Calculations on D019 Fe3Ga (-2% axial strain in the [0001] direction) with GGA-PBEsol yield a density of states within about 0.2 eV of the Fermi energy of 0.765 states/eV per atom, a spin polarisation of the electronic states near the Fermi level of 19.25 %, a maximum atom-resolved spin moment of 2.078 Bohr magnetons, a magnetocrystalline anisotropy K per atom (K > 0 for an easy axis) of -0.169 meV/atom, a MAE per unit volume (positive for easy-axis anisotropy) of -2.365 MJ/m³ and an orbital magnetic moment of the most magnetic element of 0.049 Bohr magnetons. In experiments on unstrained Fe3Ga (Fm-3m), the ordered moment is 1.5 μB (for Fe, 298 K, site A).
With GGA-PBEsol, we obtain for Na5CuN2 [I4/mmm] (at 4 GPa) a density of states within about 0.2 eV of the Fermi energy of 0.374 states/eV per atom.
Calculations on Ge1 Ni3 S4 [Pmm2, No. 25] with r2SCAN meta-GGA yield a density of states within about 0.2 eV of the Fermi energy of 0.740 states/eV per atom.
Calculations on Ge2 Ti1 V5 [P-4m2, No. 115] (under 12 GPa) with GGA-PBEsol yield a density of states within about 0.2 eV of the Fermi energy of 1.397 states/eV per atom.
Calculations on Cr1 Pt5 [Cmmm, No. 65] with GGA-PBEsol yield a density of states within about 0.2 eV of the Fermi energy of 1.340 states/eV per atom, a spin polarisation of the electronic states near the Fermi level of 39.98 % and a maximum atom-resolved spin moment of 2.435 Bohr magnetons.
Calculations on Ge1 Si3 Sr2 Zn4 [P-4m2, No. 115] (+1% isotropic strain within the (001) plane) with GGA-PBEsol yield a density of states within about 0.2 eV of the Fermi energy of 0.207 states/eV per atom, an energy difference ΔE with respect to the unstrained lattice of 1.645 meV/atom and a mean in-plane stress σ_∥ (positive = tensile) of 1.348 GPa.
Calculations on zirconium monotelluride [P-6m2, No. 187] with LAK yield a density of states within about 0.2 eV of the Fermi energy of 0.136 states/eV per atom.
Calculations on Ge2 Nb1 Ni2 [I4/mmm, No. 139] with rev-vdW-DF2 yield a density of states within about 0.2 eV of the Fermi energy of 0.623 states/eV per atom.
Calculations on Cu1 O2 Sr1 [Cmmm, No. 65] (keeping the SrAgO2 lattice) with r2SCAN meta-GGA yield a density of states within about 0.2 eV of the Fermi energy of 0.457 states/eV per atom.
With r2SCAN meta-GGA, we obtain for Al4 Co1 Ir1 Rh2 [R-3m, No. 166] a density of states within about 0.2 eV of the Fermi energy of 0.363 states/eV per atom.
Calculations on Cd1 Ce1 Zn1 [P6_3/mmc, No. 194] (keeping the CeZnIn lattice) with HSE06 hybrid DFT yield a density of states within about 0.2 eV of the Fermi energy of 0.707 states/eV per atom, a spin polarisation of the electronic states near the Fermi level of 41.10 % and a maximum atom-resolved spin moment of 1.083 Bohr magnetons.
With DFT-LDA, we obtain for PbSe [Pm-3m] (at 6 GPa) a density of states within about 0.2 eV of the Fermi energy of 0.477 states/eV per atom and an average v_F of 6.546 10⁵ m/s.